DFT results

- W2Se3Te in P-3m1: HSE06@PBE calculated energy gap 1.09 eV